- BaPd4Bi2 (P4_2/mnm, #136), neutral antisite Pd on the Ba sublattice (Pd_Ba), 28-atom cell: HISS DOS within ~0.4 eV of EF 0.421 states/eV per atom
- Ni4Ag3In3 (P-3m1, #164), neutral Ni self-interstitial (Ni_i), 30-atom cell: optB86b-vdW DOS within ~0.4 eV of EF 0.570 states/eV per atom